Calculated properties

Compound & Space group & Case & Theory & Remark & Result \\
\hline
perovskite bismuth indate & No. 33 & (010) surface plane, 11.3 Å film & HLE16 & - & CBM depth below vacuum 3.65 eV \\
rhombohedral CaCr2HfO6 & No. 146 & Mn_Cr (site 1 of 2), 1 in 8 & hybrid DFT (HSE06) & doubtful & calculated widest band gap in the vicinity of the Fermi level 2.470 eV \\
cubic Ba4CaSn3O12 & No. 229 & Ca_Sn^0, 40-atom cell & hybrid DFT (HSE06) & - & D(E) averaged from about 0.4 eV below to about 0.4 eV above E_F 0.659 states/eV per atom \\
tetragonal In2SiS & No. 115 & - & DFT (r2SCAN) & - & c44 34.47 GPa; Poisson's ratio (Voigt–Reuss–Hill average) 0.292; longitudinal acoustic velocity (polycrystalline average) 4.512 km/s; polycrystalline shear wave velocity 2.446 km/s; Debye temperature Θ_D from the average sound velocity 270.2 K \\
rhombohedral Sc4Ir2Rh & No. 166 & - & PET-OMat-S (machine-learned potential) & - & lowest zone-center optical phonon frequency (negative if imaginary) 81.40 cm⁻¹ \\
TiAl3Ir4Co16 & P-43m & - & DFT (r2SCAN) & doubtful & reflectance at 589 nm 59.95 %; 589 nm refractive index 3.262; imaginary refractive index (589 nm) 3.797; 193 nm refractive index 1.366; imaginary refractive index (193 nm) 1.662 \\
CoPt2 & P-62m & Ni substituting for Pt (12-fold site), 1 in 18 & DFT-PBEsol & doubtful: the average over energy may be far from the value at the Fermi level itself, and can even change the other way & spin polarization near E_F -52.06 % \\
tI32-BaGe3 & - & Sr_Ba (12-fold site), 1 in 8 & DFT-PBEsol & - & D(E) averaged from about 0.4 eV below to about 0.4 eV above E_F 0.405 states/eV per atom \\
monoclinic Mo2Ir3Co3 & No. 6 & - & optPBE-vdW & - & D(E) averaged from about 0.4 eV below to about 0.4 eV above E_F 0.877 states/eV per atom; spin polarization near E_F 3.50 %; maximum local spin moment 0.737 Bohr magnetons \\
monoclinic La3Pt4Zn4 & No. 12 & La_i^0, 33-atom cell & BEEF-vdW & - & D(E) averaged from about 0.4 eV below to about 0.4 eV above E_F 0.565 states/eV per atom \\
Zn2In3AlO8 & R-3m & - & DFT (r2SCAN) & - & a-axis length 6.201 Å; unit cell dimension c 14.99 Å \\
monoclinic Ge2SeTe & No. 11 & free-standing 2D crystal, 1 layer & optPBE-vdW & - & CBM depth below vacuum 3.79 eV \\